[DFT (PBEsol)] cubic Ge2In2O7: electron effective mass = 0.19 mₑ
[HSE06+D3] C4H3As3 [Pc] (remark: doubtful): electron effective mass = 1.84 mₑ
[DFT (PBEsol)] MgZn5S3Te3 [P3m1]: electron effective mass = 0.13 mₑ
[MS2] AlGeHSr [P3m1], +1% biaxial strain in the (10-10) plane: electron effective mass = 0.27 mₑ